L21 MnCo₂Sn, Bi atom occupying a Mn lattice site, 1 out of 8 / AM05 / density of states within about 0.4 eV of the Fermi energy 0.481 states/eV per atom / spin polarization around the Fermi energy 22.20 % / cell spin magnetic moment 38.16 Bohr magnetons / highest spin moment of any atom 3.233 Bohr magnetons
Ca₂SnBiO₆ (R3), neutral Sn-on-Ca antisite defect (site 1 of 2), calculated in a cell of 30 atoms / DFT (PBEsol) (remark: doubtful: the average over energy may be far from the value at the Fermi level itself, and can even change the other way) / density of states within about 0.4 eV of the Fermi energy 0.090 states/eV per atom
HgZnCdSSe₂ (P1) / SG4 / energy relative to the composition-weighted average of HgZn₂SSe₂ and HgCd₂SSe₂ in their Cm forms 0.651 meV atom⁻¹
dichromium boride (Cr₂B), (010)-oriented film, approximately 7 Å thick, with Fe on the outermost Cr sites / r2SCAN meta-GGA (remark: doubtful) / work function 4.21 eV
Sn₂GeSe₄ (C2/m) / DFT (PBEsol) / bulk modulus B0 47 GPa
Ti₆GaC (R3̄), P atom occupying a C lattice site, 1 out of 4 / DFT-LDA (remark: doubtful: it includes the strain energy of another functional's geometry) / energy of substitution 0.66 eV
Zr₃IrRh₂Zn₃ (P6̄2m) / optB88-vdW / calculated Eg 0.00 eV
HgZn₇S₇Te (Pm), Ag atom occupying a Zn lattice site (site 7 of 7), 1 out of 14 / r2SCAN meta-GGA / energy of substitution 1.73 eV